When Zn4Si3GeO12 (#2) is calculated with r²SCAN, the formation energy is -2.14 eV per atom. When the (100) surface of Sc5SbSe5 (C2/m) (17.3 Å film) is calculated with GGA-PBEsol, the surface energy is 1.36 J/m². When YAgSe2(0 0 1) (#113) (8.6 Å film) is calculated with GGA-PBEsol, the ionization energy is 5.61 eV. When cubic perovskite BaMoO3 is calculated with GGA-PBEsol, the density of states within about 0.4 eV of the Fermi level is 0.395 states/eV per atom. We ran HSE06 on RbLiTe (#129) and found that its volume is 32.4 Å³ per atom. We ran r2SCAN+D4 on orthorhombic Ba2SiO4 and found that its calculated widest gap near the Fermi level is 5.404 eV and its calculated gap between filled and empty levels is 5.404 eV. We ran vdW-DF-C09 on a neutral Pt-on-Pd antisite (site 7 of 7) in PtPd14Bi (Amm2) (32-atom cell) and found that its density of states within about 0.4 eV of the Fermi level is 1.511 states/eV per atom. When PbNbF6(0 0 1) (#225) (8.8 Å film) is calculated with GGA-PBEsol, the work function is 3.22 eV. We ran r²SCAN on Zr2Ta6Rh (Immm) and found that its calculated band gap is 0.00 eV. We ran r²SCAN on a Bi_Ge center in IrNiGe2Si2 (#166) (1 in 8) and found that its lattice constant a is 3.987 Å, its lattice constant c is 20.63 Å, its mean distance from the doped site to its 4 nearest neighbours is 2.631 Å and its change in volume per atom is 3.752 %. We ran r²SCAN on In2MnTi2S6 (C2/m) and found that its mean distance from Ti to its 6 nearest neighbours is 2.451 Å. We ran r²SCAN on MgIn2Se4(1 0 1) (#121) (5.2 Å film) and found that its ionization energy is 6.53 eV. When GaTaO4(0 1 0) (#60) (11.6 Å film) is calculated with r2SCAN+D3(BJ), the ionization energy is 7.35 eV. When a (10-11) film of Ta2W3Mo2 (about 11 Å thick (on the ordered crystal's own axes), with Ti for the outermost Ta) is calculated with GGA-PBEsol, the mean distance to the nearest neighbour is 2.631 Å, the height between the outermost atoms is 10.43 Å and the distance from a replaced site to the nearest atom of the rest of the film is 2.525 Å. When IrCo2Al (#123) is calculated with HSE06 (remark: doubtful: it includes the strain energy of another functional's geometry), the formation energy is 0.17 eV per atom. When MgTiIrGa(1 1 0) (#216) (6.6 Å film) is calculated with r2SCAN+D3(BJ)+SOC (remark: doubtful: it includes the strain energy of another functional's geometry), the surface energy is 2.11 J/m². We ran HSE06 on the (11-20) surface of Ti2AlC (R3m) (9.1 Å film) (remark: doubtful: it includes the strain energy of another functional's geometry) and found that its surface energy is 2.62 J/m². When GdCoB2 (#9) is calculated with GGA-PBEsol, the formation energy is -0.32 eV per atom. When ZrTi3Ta2Ge4 (#38) is calculated with r²SCAN, the calculated band gap is 0.00 eV. When Te substituting for Se in Sc5Se4S (I4/m) (1 in 12) is calculated with LDA (remark: doubtful: it includes the strain energy of another functional's geometry), the substitution energy is 1.31 eV. When a Mg_Na center (site 1 of 2) in NaSe2 (#122) (1 in 16) is calculated with r²SCAN (remark: doubtful: the k-mesh, or the interpolation on it, may be too coarse), the mean distance from the doped site to its 6 nearest neighbours is 2.752 Å. We ran MS-PBEl on HfZr2Ga2(1 0 0) (#127) (10.8 Å film) and found that its density of states within about 0.2 eV of the Fermi level is 1.203 states/eV per atom. We ran GGA-PBEsol on cubic Y2O3 and found that its formation energy is -3.66 eV per atom. In experiments on it, the formation enthalpy is -3.9494 eV/atom (298 K). We ran r²SCAN on HfCu2 (I4/mmm) and found that its density of states within about 0.2 eV of the Fermi level is 0.469 states/eV per atom and its mean Fermi velocity is 2.873 10⁵ m/s.